## low-density amorphous structure of InGaZnO4 at 5.53 grams per cubic centimetre, In atom (neighbours O at 2.05, 2.06, 2.10 and 2.11 Å; H at 2.43 Å; nearest metal Zn at 3.18 Å; 2.43 Å from the defect) at interstitial H (charge 0; as H on metal; nearest metals Zn at 1.7 Å, In at 2.4 Å, Zn at 2.7 Å, Zn at 3.0 Å and Zn at 3.8 Å)
r2SCAN meta-GGA results
remark: a learned potential made the glass; the structure isn't a minimum in HSE06; this method's Ga and In couplings were 30 to 70% too small in two measured radicals; the isotropic part lacks core polarization; this form is never the stable one in HSE06
¹¹⁵In isotropic hyperfine coupling constant: -117 MHz
¹¹⁵In HFCC (smallest-magnitude principal component): -114 MHz
principal value of A(¹¹⁵In) with the second-largest magnitude: -117 MHz
largest-magnitude eigenvalue of the In-115 hyperfine matrix: -121 MHz